First-principles data

triclinic MgSc3N (P1) by LDA → DOS within ~0.4 eV of E_F 0.991 states/eV per atom
Sc2Ta3C4 (C2/m), (001) surface, 13.7 Å film by HSE06 (remark: doubtful: it includes the strain energy of another functional's geometry) → E_surf 1.8 J/m^2
ScZrP2 (R-3m), neutral Sc vacancy, 52-atom cell by optB88-vdW → DOS within ~0.4 eV of E_F 0.334 states/eV per atom
orthorhombic ordered Cs1.5Rb0.5IrClBr5 (Pmm2) by PET-OMat-S (machine-learned potential) → average volume per atom 36 Å³/atom
tetragonal TiNbMnRu (P4mm) by MVS (remark: doubtful) → average Fermi velocity 4.345 10⁵ m/s
Sb2S2Te (R3m), sheet, 3 layers by r2SCAN+D3(BJ) (remark: doubtful) → workfunction 4.0 eV
NaCrF6 (Fm-3m), (001) surface, 8.1 Å film by r2SCAN-L → IP 7.7 eV
monoclinic Ti2Pt6CuAg3 (Cm) by PET-OMAD-S (machine-learned potential) → formation energy from the elements -0.5 eV per atom
tetragonal Pd7CuP2(100) slab (I4/mmm), 3.9 Å thick film by PET-MAD-S 1.6 (machine-learned potential) → E_surf 1.4 J/m^2
orthorhombic Sc2Pt3IrGe4 (C222), Sn_{Ge} defect (site 1 of 3), sublattice concentration 1/12 by PBEsol → DOS within ~0.4 eV of E_F 0.448 states/eV per atom
orthorhombic Ce2Ni2Sn(010) slab (Immm), 11.5 Å thick film by PBEsol+SOC → total magnetic moment per atom 0.2 Bohr magnetons per atom
Co5Si3 (P63/mcm), Al substituting for Co (8-fold site), 1 in 20 by HSE06 (remark: doubtful) → substitutional energy 1.4 eV
tetragonal MnFeGa(110) slab (I4mm), 3.7 Å thick film by HSE06 → theoretical energy band gap 0.0 eV
monoclinic ordered Al0.5Ga1.5SiO5 (Cm) by PBEsol (remark: doubtful: two programs disagree under PBEsol) → directionally averaged hole effective mass (harmonic mean) 1.878 mₑ
tetragonal IrPd3(100) slab (I4/mmm), 3.9 Å thick film by HSE06 → DOS within ~0.2 eV of E_F 1.168 states/eV per atom
tetragonal Ti4CuGa5 (P4/m) by r2SCAN → formation energy from the elements -0.5 eV per atom
rhombohedral Ru5Ni(10-10) slab (R32), 4.0 Å thick film by PBEsol → theoretical energy band gap 0.0 eV
tetragonal Rh2AgSe4 (I4_1/amd), neutral Ag_{Rh} defect, calculated in a cell of 28 atoms by SCAN+rVV10 → DOS within ~0.4 eV of E_F 0.520 states/eV per atom
orthorhombic Nb3MoCN2(100) slab (Immm), 8.7 Å thick film by PBEsol → DOS within ~0.2 eV of E_F 0.547 states/eV per atom
Mg4Au3Cu (R-3m), (11-20) surface, 11.4 Å film by BLYP → workfunction 3.3 eV
WCo2Ni, (100)-cut slab, ~9 Å thick ({110} of the parent tetragonal lattice) by r2SCAN → DOS within ~0.2 eV of E_F 1.303 states/eV per atom
cubic VRuIrGa(110) slab (F-43m), 4.2 Å thick film by PBEsol → E_surf 2.1 J/m^2
triclinic ordered ReS0.5Te1.5 (P-1), Cl_{S} defect, sublattice concentration 1/6 by rev-vdW-DF2 → theoretical widest band gap in the vicinity of the Fermi level 0.418 eV, theoretical HOMO-LUMO energy gap ΔE_HL 0.000 eV
K4OBr2 (I4/mmm), (100) surface, 12.8 Å film by PBEsol+D3 → CBM depth below vacuum 1.1 eV
monoclinic RhCo3PtAg (Cm) by PBEsol → DOS within ~0.4 eV of E_F 1.168 states/eV per atom, spin polarization P close to the Fermi level -56.76 %, maximum local spin moment 1.889 μ_B
tetragonal SnGe4Si (I-4m2) by MS1 → theoretical smallest direct gap 0.198 eV
monoclinic Ca2Pd2In (C2/c) by PBEsol → formation energy from the elements -0.7 eV per atom
rhombohedral YNi2CuGa4 (R-3m) by SevenNet-l3i5 (machine-learned potential) → G_VRH 21.69 GPa, modulus of elasticity (Hill average) 61.02 GPa, elastic constant C11 166.5 GPa, elastic constant C12 95.36 GPa, elastic constant C13 80.01 GPa, elastic constant C33 143.1 GPa
orthorhombic CdZn2STeSe (I2_12_12_1) by PBEsol → formation energy from the elements -0.4 eV per atom
orthorhombic Sr2Ni4Ga3Sn (C222) by PBEsol → lattice constant a 6.039 Å, unit-cell parameter b 6.077 Å, unit-cell edge length c 9.775 Å
Fe5Co (P4/mmm) by PBEsol → lattice constant a 2.796 Å, unit-cell edge length c 8.395 Å
tetragonal BaRh2B2 (I4/mmm) by LAK → DOS within ~0.4 eV of E_F 0.266 states/eV per atom